an intermediate in the oxidative addition reaction PtCl2(CO) + GeH4 → PtH(GeH3)Cl2(CO) in the gas phase (spin multiplicity 1, containing both the breaking and the forming bonds) was studied in PBE0-D3(BJ)//ωB97X-D3(BJ) (remark: not checked against measurements), where its relative enthalpy at 298 K (vs. separated reactants) equals -93.7 kJ/mol. Er on Mo's site in 2H-MoSe2 [P63/mmc] was studied in r2SCAN+rVV10 with HSE06 band edges (remark: a charge may not be stable; this method missed its lab check; 4f levels left out), where its trap level E_t − E_v (2-/3-) equals 1.26 eV and its trap depth E_c − E_t (2-/3-) equals 0.13 eV. Within HSE06 on r2SCAN geometries, a single interstitial Mg atom in a-CaMgSi2O6 (E_F − E_VBM = E_g/2) (remark: not checked against measurements; a learned potential made the glass) is found to have a preferred charge state of 2 e. Within HSE06 (partly with r2SCAN force constants) + T-matrix, B on Zr's site in monoclinic ZrO2 [P21/c] (charge -1, B relaxed off the site, like an interstitial beside a vacancy) (remark: not checked against measurements; the defect's scattering is probably a little low; a charged defect's resonance can depend on the cell's size; the host's anharmonic force constants fit less well than usual) is found to have a ν_res, lowest resonant scattering frequency of phonons, sharp or broad, from phase shifts of 5.9 THz. Within r2SCAN on HSE06 geometries, Si on As's site next to a vacancy of As in zinc-blende GaAs [F-43m] (charge +1, spin 1/2, about Cs symmetry, nucleus: Ga with 3 As at 2.45 to 2.46 Å, with the most spin) (remark: this charge is never the stable one; the isotropic part lacks core polarization; in a test radical the isotropic part was over 25% off the all-electron value) is found to have a ⁶⁹Ga isotropic hyperfine coupling of 746 MHz and a Ga-69 dipolar hyperfine constant A_dip (A∥ = A_iso + 2A_dip) of 71.2 MHz. Within RPBE-D3(0) on r2SCAN+rVV10 geometries, one HF molecule on free-standing graphene with a 16-atom hole (four rings, fused as in pyrene) whose 10 rim atoms are replaced by O (remark: r2SCAN+rVV10 missed its lab check on the few such cases measured) is found to have an adsorption energy E_ads in the physisorbed state (negative when bound) of -0.191 eV. H at an interstitial site near the interface between the WSe2 monolayer and its amorphous HfO2 overlayer (monolayer WSe2, 0.4 Å from interface 2, O CN = 1 at q = +1, Hf CN = 2 at q = -1) was studied in HSE06+D3(BJ) (remark: one site in one model; its depth differs with its charge; this method missed its lab check), where its effective correlation energy U_eff at charge state 0 equals -3.45 eV. Within r²SCAN, a Zn atom (bonded to 4 O; 3.63 Å from the defect) at an O vacancy (charge +2; the missing O was bonded to 2 In and 1 Zn; nearest metals In at 2.3 Å, In at 2.5 Å, Zn at 2.8 Å, Ga at 2.9 Å and Ga at 3.0 Å) in amorphous In-Ga-Zn oxide (In:Ga:Zn = 2:1:3) (remark: such values missed their lab check; a learned potential made the glass) is found to have a ⁶⁷Zn C_Q of 18.7 MHz and a quadrupole asymmetry parameter η of 0.51. The etch step (*NH)2(*O)SiF + HF(g) → (*NH)2SiF2 + *OH (HF breaking the Si-O back bond) on a-Si2N2O (1.7 NH2 nm⁻², 3.4 OH nm⁻², 3.4 NH nm⁻²) (on the Si atom starting with Si–F (1.59 Å), Si–O (1.64 Å) and Si–N (1.69, 1.71 Å) bonds, rupture of the 1.64 Å bond, 1.18 nm² per cell) was studied in r2SCAN+rVV10 (remark: not checked against measurements; one patch of a glass that a learned potential made; one site of one small amorphous model; the surface is metastable, as it has a lower form), where its binding energy of the reactant to the surface (negative if bound) equals -0.99 eV. Zn2SnO4 (P4122) with 25% of the Sn sites occupied by Sb (3.1×10²¹ cm⁻³) (periodically repeated neutral dopants, lattice constants fixed at the undoped r2SCAN values, no SOC) was studied in r²SCAN (remark: the same calculation in HSE06 missed its lab check), where its ε_F − ε_v equals 3.553 eV, its increase in the optical gap ΔE_g,opt equals 1.547 eV, its electron Drude effective mass equals 0.636 m₀ and its ω_p (unscreened) equals 2.59 eV. Within r2SCAN ΔSCF on r2SCAN+rVV10 geometries, a C atom (in C4F3; bonded to F and C, and to O of the surface; C-F 1.33 Å, C-C 1.46 Å, C-surface O 1.21 Å) of reacted hexafluorobutadiene (split into 3 × F (on La) and C4F3 (on La and O)) on clean (0001) surface of hexagonal La2O3 (adsorbate coverage of 0.83 per nm²) (remark: not checked against measurements; other products may be lower) is found to have an initial-state C 1s CLS vs. C with 2 F and one C as nearest neighbors in C4F6 vapor of -0.25 eV. Within r2SCAN on r2SCAN+rVV10 geometries, a surface Al atom (bonded to 6 Al, and to N of the adsorbate; 0.6 Å above the adsorbate-free surface's top heavy atom; one of 2 alike) beside intact adsorbed Zr(NMe2)4 on pristine aluminum (111) substrate (adsorbate coverage of 0.91 per nm²) is found to have a ground-state Bader charge of Al of 0.79 e and an Al Bader charge (core-hole state, incl. hole charge) of -0.35 e. Interstitial Ar in ScAl7N8 [Cm] (an ordered alloy) was studied in r²SCAN (remark: the spin is unsure; a lower state may be missing; the guest may have taken a host atom's site), where its number of unpaired electrons (q = +3) equals 1, its number of unpaired electrons (q = +2) equals 0.0 and its local magnetic moment on the Ar atom in charge state +3, within its PAW sphere equals 0.00 μB. The point defect Na_i in orthorhombic antimony(III) selenide was studied in r2SCAN+rVV10 with HSE06 band edges (remark: the carriers may be the host's own; a lower state may be missing; a further charge may be stable), where its sole stable charge state equals 1 e. Within ωB97M-V/SMD//B3LYP-D4, the first transition state in the aqueous cleavage of the Si-O bond of Si(OH)2F-OSi(OH)3 (a cluster model of SiO2) by water (1 further explicit water, in pure water, associative path; at this point: Si-O forms) is found to have a bond order (Wiberg) of the Si–O linkage to the departing fragment of 0.71, an IAO atomic charge at the Si centre of 1.97 e, a leaving O atom charge (IAO) of -1.02 e and a Wiberg bond index of the forming Si–O bond of 0.19. Within rev-vdW-DF2//r2SCAN+rVV10, the reaction Ga(CH3)3(g) → Ga(CH3)2* + CH3* (dissociative adsorption) at neighbouring atoms of two dimers in one row (bare Si and bare Si) on otherwise H-passivated Si(001)-2×1 surface (surface cell area 2.36 nm²) (remark: not checked against measurements) is found to have a binding energy before reaction (negative if bound) of -0.88 eV and an energy change on going from the separated reactants to the product of -2.98 eV.